Computed values

| crystal | case | functional | remark | result |
|---|---|---|---|---|
| reaction of adsorbed MoF6 with adsorbed SiCl3 to adsorbed MoF5 and adsorbed SiCl3F on Si-terminated hexagonal MoSi2(10-11) | - | optB88-vdW//rev-vdW-DF2 | this method puts whole depositions too far uphill; the surface itself rearranges | reaction energy relative to isolated adsorbed species, without coadsorbate interactions -0.56 eV |
| Si(111), with one OH on each top Si atom | etch step (*Si)3Si(OH) + HCl(g) → (*Si)2SiCl(OH) + *SiH (HCl breaking the Si-Si back bond), 1.15 nm² cell | rev-vdW-DF2//r2SCAN+rVV10 | not checked against measurements | relative energy of the product (separated reactants = 0) -0.15 eV; reaction energy from separated reactants to product at the most favorable site found -0.37 eV |
| reaction HMe-amd* → Me-amd* + H* on Co(0001) | HMe-amd: N,N'-dimethylacetamidine, Me-amd: N,N'-dimethylacetamidinate | optB88-vdW//rev-vdW-DF2 | not checked against measurements | reaction energy relative to isolated adsorbed species, without coadsorbate interactions -0.43 eV |
| the reaction AlH(CH3)2* → Al(CH3)2* + H* on Al/Rh-terminated RhAl(110) precovered with 15.8 Al per nm² | 1.01 nm² cell | RPBE//rev-vdW-DF2 | this method puts whole depositions too far uphill; the surface itself rearranges | reaction energy relative to isolated adsorbed species, without coadsorbate interactions 0.20 eV |
| hydrogen transfer to the surface (AlH(CH3)2* → Al(CH3)2* + H*) on Al-terminated RuAl(100) with an initial Al adatom density of 14.9 nm⁻² | 1.07 nm² cell | optB88-vdW//rev-vdW-DF2 | this method puts whole depositions too far uphill; the layer is metastable | reaction energy relative to isolated adsorbed species, without coadsorbate interactions 0.12 eV |
| amorphous SiOCN with 11% H (modelled as Si40O40N18C10H14) | reaction Si-O + HBr → Si-Br + H-O of one molecule with one Si-O bond, at one 1.63 Å bond picked for a low transition state, with the attacked Si bonded to 4 O, and the leaving O to 2 Si at an angle of 156° to the bond | rev-vdW-DF2 on r2SCAN+rVV10 geometries | the same calculation in r2SCAN+rVV10 missed its lab check on reaction energies; the glass is a bond-switching model | ΔE_r with respect to the isolated gas molecule and the empty glass host (exothermic if < 0) 0.08 eV |
| step SiH3Cl* → SiH3* + Cl* on Cl-precovered CoSi(100) (Co/Si termination, 8.5 Cl nm⁻²) | 1.17 nm² cell | optB88-vdW//rev-vdW-DF2 | not checked against measurements; the surface itself rearranges; an adsorbed state may be short-lived; the layer rearranges into a higher form than its reference, and a lower one may exist | reaction energy relative to isolated adsorbed species, without coadsorbate interactions 1.59 eV |
| elementary step Al(CH3)Cl2* → AlCl2* + CH3* over Al/Cu-terminated η2-CuAl(001) with lattice axes ordered b < c < a | - | RPBE//rev-vdW-DF2 | this method puts whole depositions too far uphill | reaction energy relative to isolated adsorbed species, without coadsorbate interactions 0.43 eV |